{"formula": "triclinic Au₂SnBr₈", "sg": "P1̄, #2", "xc": "rev-vdW-DF2", "heat of formation [eV per atom]": -0.5}
{"formula": "PbNb2O6", "sg": "Pmma", "xc": "r²SCAN", "heat of formation [eV per atom]": -2.6}